Calculated properties

SiSn [R-3m, no. 166] / DFT-HSE06 / computed largest gap near EF: 0.920 eV / computed gap between the highest occupied and lowest unoccupied levels: 0.920 eV